Crystal; Space group; Method; Formation energy [eV per atom]
9R polytype of BaIrO3; R-3m, #166; r²SCAN; -1.81
Mn2P3; C2/m, #12; r²SCAN; -0.42
La3CuAg2; Cmmm, #65; r²SCAN; -0.21
MnPaCl6; P-31m, #162; r2SCAN+U+rVV10; -1.91
La3MnFe8; R3m; r²SCAN; 0.19
Ba6Pt2Cu; C2/m, #12; r2SCAN+rVV10; -0.42
BaNiAl6; P4/mmm, #123; r²SCAN; -0.31
KGdTa2O7; P4/mmm, #123; r²SCAN; -3.12
Sr3CaMg; C2/m; r²SCAN; 0.00
Cs4UO5; I4/m; r²SCAN; -2.33
MgAuO2; P-1, #2; r²SCAN; -1.48
MgZr2Pt9; P4/mmm; r²SCAN; -0.98